Compound, Symmetry, Case, Functional, Remark, Result
(100)-oriented MnPtCu2 surface, "I4/mmm, No. 139", 7.4 Å slab, HSE06 hybrid DFT, -, net magnetic moment μ 1.2 μ_B/atom
AuCuF6, "P21/c, No. 14", -, DFT (PBEsol), -, volume per atom 14 Å³/atom
SrIr2GaSn, "P4/nmm, No. 129", "neutral C_i, relative to the pure elements, supercell of 30 atoms", r2SCAN+SOC, doubtful: it includes the strain energy of another functional's geometry, E_form 1.9 eV
RaMg2S3, Immm, "(010) surface, 13.0 Å film", HISS, -, E_vac − E_VBM 5.7 eV
Zr2RhAu6, C2/m, -, r2SCAN meta-GGA, -, density of states N(E) averaged over approximately EF ± 0.2 eV 0.388 states/eV per atom
Sc3BiSe6, "P21/m, No. 11", -, DFT (PBEsol), -, formation energy per atom -1.3 eV per atom
Ge2STe, P21/m, -, HSE06 hybrid DFT, -, theoretical lowest direct bandgap 1.151 eV
(100)-oriented CaCo2P2 surface, "P4/nmm, No. 129", 7.7 Å slab, HSE06 hybrid DFT, -, work function 3.9 eV